Computed values

[CCSD(T)//ωB97X-D3(BJ)] MoCl5 + CH3 → MoCl4 + CH3Cl (abstraction, gas phase) (remark: the same calculation in ωB97M-V missed its lab check on transition metals' reaction enthalpies): heat of reaction ΔH at 298 K = -169.0 kJ/mol
[PBE0-D3(BJ)] gas-phase reaction Rh(tfac)3 + H2 → RhH(tfac)2 + Htfac, tfac: trifluoroacetylacetonato (remark: not checked against measurements): heat of reaction at 298 K (ΔH, negative if exothermic) = 57.1 kJ/mol, reaction entropy change at 298 K, 1 bar = 87 J/(mol K)
[r²SCAN-D4//ωB97X-D3(BJ)] reaction of HfF4 with CH3OH to form Hf(CH3O)F3 and HF in the gas phase (remark: the same calculation in ωB97M-V missed its lab check on transition metals' reaction enthalpies): heat of reaction ΔH at 298 K = 33.6 kJ/mol
[r²SCAN-D4//ωB97X-D3(BJ)] formation of WO(SiCl3)Cl3 from WOCl4 and SiCl2 via gas-phase insertion (remark: the same calculation in ωB97M-V missed its lab check on transition metals' reaction enthalpies): heat of reaction ΔH at 298 K = -163.7 kJ/mol
[CCSD(T)//PBE0-D3(BJ)] the gas-phase reaction SiH2Br2 → SiH2Br + Br (remark: not checked against measurements): ΔH_rxn at 298 K = 382.7 kJ/mol
[r²SCAN-D4//ωB97X-D3(BJ)] the gas-phase insertion WOCl4 + SiH2 → WO(SiH2Cl)Cl3 (remark: the same calculation in ωB97M-V missed its lab check on transition metals' reaction enthalpies): heat of reaction ΔH at 298 K = -257.5 kJ/mol
[PW6B95-D3(BJ)//ωB97X-D3(BJ)] ReCl4 + HCl abstraction channel of the gas-phase H + ReCl5 reaction (remark: the same calculation in ωB97M-V missed its lab check on transition metals' reaction enthalpies; strong spin-orbit coupling is left out): heat of reaction ΔH at 298 K = -162.5 kJ/mol
[ωB97M-V//ωB97X-D3(BJ)] the gas-phase reaction CoCp(CO)2 + C6H5OH → Co(OC6H5)(CO)2 + CpH, second reactant: a molecular model of a phenolic hydroxyl; surface modeled: an oxidised carbon mask, or a resist (remark: not checked against measurements; a ground state's spin is unsure): heat of reaction ΔH at 298 K = 110.2 kJ/mol, reaction Gibbs energy ΔrG at 100 °C and 1 bar = 94.6 kJ/mol, reaction Gibbs energy ΔrG at 200 °C and 1 bar = 91.5 kJ/mol, reaction Gibbs energy ΔrG at 300 °C and 1 bar = 88.5 kJ/mol, reaction Gibbs energy ΔrG at 400 °C and 1 bar = 85.7 kJ/mol